First-principles data

When an O atom (neighbours Ga at 1.78 Å (which has 4 O), Zn at 1.91 Å (4 O), Zn at 2.03 Å (3 O); 2.67 Å from the defect) at an O vacancy holding one H (charge -1; as H on metal; the missing O was bonded to 1 In, 1 Ga and 2 Zn; nearest metals Zn at 1.8 Å, In at 2.0 Å, Ga at 2.2 Å, Zn at 2.3 Å and In at 3.4 Å) in amorphous InGaZnO4 (cooled at 270 K/ps) is calculated with r2SCAN (remark: not checked against measurements; a learned potential made the glass; it may ionize in a larger cell; metals trap two of the electrons, and in HSE06 such forms are almost never as stable as charge +1; includes a lasting rearrangement of the glass; without the cell's charged background, about 0.2 eV higher per unit of positive charge; with the core hole its sign may differ), the ΔE_B(O 1s, initial state) with respect to the pristine-film O average is -0.42 eV and the initial-state O 1s core-level shift (CLS) from the same atom's binding energy in the pristine structure is -0.89 eV.